Ge2SeTe in R3m, sheet, 1 layer
functional: HSEsol
computed minimum vertical band gap: 1.623 eV

KGaH2 in Cmcm
functional: HISS
computed minimum vertical band gap: 2.060 eV

monoclinic S5SnTeW2 in Cm
functional: hybrid DFT (HSE06)
computed minimum vertical band gap: 1.183 eV

rhombohedral In5NP2Sb2 in R3m, (11-20) surface plane, 6.3 Å slab
functional: hybrid DFT (HSE06)
remark: doubtful: the cells may differ in a second way, such as a distortion that only some of them made, so their differences needn't come from the stated change
computed minimum vertical band gap: 1.176 eV

triclinic Cl2Li in P-1, (100) surface plane, 10.5 Å slab
functional: hybrid DFT (HSE06)
computed minimum vertical band gap: 4.319 eV

orthorhombic CaO3Zr in Pnma, (001) surface plane, 5.6 Å slab
functional: DFT-PBEsol
computed minimum vertical band gap: 3.378 eV

orthorhombic Cu2O5Sr3 in Immm, (010) surface plane, 3.9 Å slab
functional: hybrid DFT (HSE06)
computed minimum vertical band gap: 0.629 eV

trigonal ordered Sc0.25In0.25Al0.5N in P3m1, (11-20) surface plane, 5.0 Å slab
functional: DFT (r2SCAN)
computed minimum vertical band gap: 1.345 eV

monoclinic Ca2O7Ta2 in C2/m, (110) surface plane, 16.3 Å slab
functional: HSE12+SOC
computed minimum vertical band gap: 6.150 eV

rhombohedral C2F6MgO6S2 in R-3
functional: r2SCAN+D3(BJ)
computed minimum vertical band gap: 7.834 eV

orthorhombic Br3CdTl in Pnma, (010) surface plane, 4.1 Å slab
functional: HISS
computed minimum vertical band gap: 5.101 eV

Ga3PAs2 in C2221, (110) surface, 15.9 Å film
functional: HISS+SOC
computed minimum vertical band gap: 1.882 eV

orthorhombic Br2FY in Immm, two-dimensional crystal, 1 ML
functional: HSEsol
computed minimum vertical band gap: 5.237 eV

monoclinic ordered In0.6Ga0.4As0.8Sb0.2 in Cm, (010) surface plane, 8.5 Å slab
functional: HISS
computed minimum vertical band gap: 1.848 eV

monoclinic Br6Hg3Se2Zr in P21/c, (001) surface plane, 20.3 Å slab
functional: mBEEF
computed minimum vertical band gap: 1.792 eV

pyrite-type MgTe2 in Pa-3, (110) surface plane, 12.4 Å slab
functional: DFT (r2SCAN)
computed minimum vertical band gap: 1.254 eV

TlInF3 in C2/m, (110) surface, 16.7 Å film
functional: DFT (r2SCAN)
computed minimum vertical band gap: 2.787 eV

orthorhombic CuInS2 in Pna21, (010) surface plane, 15.5 Å slab
functional: HISS
computed minimum vertical band gap: 2.168 eV
lab value: bulk CuInS2 (chalcopyrite, I-42d): band gap = 1.53 eV (300 K)

orthorhombic ordered Ga0.6Al0.4P0.8Sb0.2 in Imm2
functional: TASK
computed minimum vertical band gap: 1.597 eV

tetragonal ordered Ga0.2Al0.8N in I4/m, (110) surface plane, 13.7 Å slab
functional: DFT (r2SCAN)
computed minimum vertical band gap: 2.945 eV

monoclinic FO3PSn in P21/c
functional: vdW-DF-cx
computed minimum vertical band gap: 3.014 eV

tetragonal OSeZn2 in I-42d, (110) surface plane, 5.4 Å slab
functional: PBEsol+D3(BJ)
computed minimum vertical band gap: 1.565 eV

In3Al2PSb4 in Cm
functional: DFT (LDA)
remark: doubtful: the gap is so narrow that the bands may be crossed or inverted
computed minimum vertical band gap: 0.034 eV

BaPZn, (010) thin film, film thickness ~12 Å, plane indexed on the ordered lattice
functional: HSEsol
computed minimum vertical band gap: 0.653 eV